Task: estimate the RPBE result for Si at the [1-100](11-21) STGB in hcp Ru (tilt axis [1-100], boundary plane (11-21)) (solute coverage of one atom per 0.84 nm²) (remark: the same calculation in r2SCAN missed its lab check).
Answer: segregation energy from a substitutional site in bulk Ru (negative if bound) (most stable site) -0.71 eV

Q: What does HSE06 on r2SCAN+rVV10 geometries give for t-ZrO2:Co (P42/nmc) with 6.25% Co on the cation sublattice and 3.12% charge-compensating V_O on the O sublattice (fully relaxed, single Zr30Co2O62 SQS) (remark: not checked against measurements)?
A: The highest filled level relative to the polar Pca21 phase's (aligned at the anions) is 0.11 eV and the lowest empty level relative to the polar Pca21 phase's (aligned at the anions) is 0.52 eV.

Task: estimate the r2SCAN-D4/SMD//B3LYP-D4 with 12 explicit outer waters result for the aqueous-phase ligand substitution step [PtCl3(OH)3]²⁻ + H⁺ + Cl⁻ ⇄ [PtCl4(OH)2]²⁻ + H2O (remark: not checked against measurements, and ωB97M-V/SMD's mean absolute error on binding constants is 1.8 log units).
Answer: log10 of the equilibrium constant at 25 °C 3.7

Task: estimate the HSE06 on r2SCAN geometries result for a Zn atom (bonded to 4 O; 2.52 Å from the defect) (the higher in coupling of 2 such) at interstitial H (charge -1; as a hydroxyl; nearest metals Zn at 2.5 Å, Zn at 2.5 Å, In at 2.5 Å, Zn at 2.6 Å and Zn at 2.8 Å) in amorphous In-Zn oxide (In:Zn = 1:2) (remark: such values missed their lab check; a learned potential made the glass; metals trap two of the electrons, and in HSE06 such forms are almost never as stable as charge +1; the sign means little, as η is near 1).
Answer: quadrupole coupling C_Q of ⁶⁷Zn 13.6 MHz

Task: estimate the ωB97M-V//ωB97X-D3(BJ) result for the dissociation of gaseous GaCl(NH3) into GaCl and NH3 (remark: not checked against measurements).
Answer: bond dissociation energy at 0 K 0.38 eV

Q: What does r2SCAN ΔSCF on r2SCAN+rVV10 geometries give for a Sn atom (bonded to 4 N, and to 2 Al and 2 Ru of the surface) of intact adsorbed Sn(NMe2)4 on clean RuAl(110) surface (adsorbate coverage of 1.00 per nm²) (remark: not checked against measurements; partly dissociated, with a bond stretched by over 18%; at best metastable, as a reacted form is lower)?
A: The core-level Sn 3d5/2 binding-energy shift (relative to Sn bonded to 4 N in gaseous Sn(NMe2)4, after adding the adsorbate-free surface's work function) is -1.11 eV, the initial-state part of the Sn 3d5/2 shift (relative to Sn bonded to 4 N in gaseous Sn(NMe2)4, after adding the adsorbate-free surface's work function) is 1.23 eV and the final-state (screening) part of the Sn 3d5/2 shift (relative to Sn bonded to 4 N in gaseous Sn(NMe2)4, after adding the adsorbate-free surface's work function) is -2.34 eV.

Task: estimate the r2SCAN with HSE06 band edges result for substitutional rhenium (ReC) in cubic diamond (carbon) (μi = μi(pure element) for every species) (remark: not converged with the cell's size; not checked against measurements).
Answer: formation energy with Fermi level in mid gap 12.64 eV and most stable charge with Fermi level in mid gap 0.00 e

Q: What does transition-state theory on rev-vdW-DF2//r2SCAN+rVV10 give for the reaction [C4H9S]* + MoO2Cl2 → Cl* + [C4H9S]MoO2Cl at a full inhibitor layer of butanethiol (bound by BuSH + OH* → C4H9S* + H2O; 2.7 per nm²) on amorphous TiO2 surface bearing 4.1 OH groups per nm² (A = 1.46 nm², P = 10 Pa) (remark: not checked against measurements; in the adsorbed product the ligand only bridges to the surface; no saddle was found; one patch of a glass that a learned potential made; the products lie above the transition state; with estimated vibrations)?
A: The log10 of the net rate per site in s⁻¹, ignoring competing reactions (250 °C) is 4.2, the log10 of the net rate per site in s⁻¹, ignoring competing reactions (400 °C) is 4.1 and the log10 of the net rate per site in s⁻¹, ignoring competing reactions (550 °C) is 4.1.

Q: What does DD-r2SCAN give for interstitial C in monoclinic HfO2 (space group P21/c) (net spin 0 μB at charge +2 and 1 μB at charge +1)?
A: The transition level above valence band (+2/+1) is 3.93 eV and the transition level below conduction band (+2/+1) is 2.65 eV.

Task: estimate the DFT (r2SCAN) result for an oxygen interstitial (O(i)) in ordered Sc0.125Al0.875N (space group Cm) (chemically ordered alloy).
Answer: distance from the O atom to its nearest neighbour, N (charge +1) 1.39 Å, distance from the O atom to its nearest neighbour, N (charge 0) 1.50 Å and distance from the O atom to its nearest neighbour, Al (charge -2) 1.84 Å

Task: estimate the PBEsol on r2SCAN geometries result for vacancy-assisted molybdenum migration in tungsten disilicide (space group I4/mmm) (W-site species + V_W pair, chemical-potential range cut off by elemental precipitation or spontaneous vacancies, stability against other compounds not imposed) (remark: the same calculation in r2SCAN missed its lab check; may not be converged with the cell's size; a structure wasn't relaxed in its final electronic state; an upper bound; diffusion in real samples may be far faster).
Answer: activation energy of diffusion with equilibrium vacancies (W-rich) 10.13 eV and activation energy of diffusion with equilibrium vacancies (Si-rich) 8.79 eV

Q: What does DFT (r2SCAN) give for a Zn atom (bonded to 4 O; 3.48 Å from the defect) (the higher in shift of 2 such) at an O vacancy (charge 0; the missing O was bonded to 3 Ga; nearest metals Ga at 1.4 Å, Ga at 1.7 Å, Ga at 1.9 Å, Zn at 3.5 Å and Zn at 3.5 Å) in amorphous In-Ga-Zn oxide (In:Ga:Zn = 1:3:2) (remark: not checked against measurements; a learned potential made the glass; with the core hole its sign may differ)?
A: The initial-state Zn 1s binding-energy shift (relative to its element's mean in the defect-free film) is -0.18 eV and the initial-state Zn 1s binding-energy shift (relative to the same atom without the defect) is -0.23 eV.

Q: What does DFT-PBEsol give for anatase-type TiO2 with Si occupying 1 of the Ti sites in 8 formula units ((101) film at -2% biaxial strain, space group Cm, the ideal anatase cell's axes) (remark: not checked against measurements)?
A: The lattice constant a is 3.766 Å, the lattice constant b is 3.654 Å, the lattice constant c is 9.417 Å, the volume per formula unit is 32.37 Å³ and the largest deviation of a cell angle from 90° is 2.5 degrees.

Q: What does optB88-vdW//rev-vdW-DF2 give for the elementary step MoO2(C2H5)Cl* + * → MoO2(C2H4)Cl* + H* on Mo(110) (remark: this method puts whole depositions too far uphill)?
A: The reaction energy (each species adsorbed separately) is -0.60 eV.

Task: estimate the DFT (LDA) result for (La, Ti)-codoped HfO2 in the antipolar Pbca structure (12.5% and 6.25% cation substitution, respectively, with compensating vacancies at 3.12% of O sites) (fully relaxed, single Hf26La4Ti2O62 SQS) (remark: not checked against measurements).
Answer: shortest edge of the pseudocubic cell 5.024 Å, middle edge of the pseudocubic cell 5.094 Å and longest edge of the pseudocubic cell 5.189 Å

Task: estimate the r2SCAN+rVV10 on rescaled rev-vdW-DF2 geometries result for one titanium atom incorporated on the aluminum sublattice in the outermost plane of the aluminum-terminated (110) face of Al3Ta (remark: the same calculation in rev-vdW-DF2 missed its lab check on pure metals).
Answer: substitution energy (Ti taken from solid Ti, Al returned to solid Al) 1.18 eV and segregation energy (from the like site 5.3 Å deep, negative if this site is favored) 0.51 eV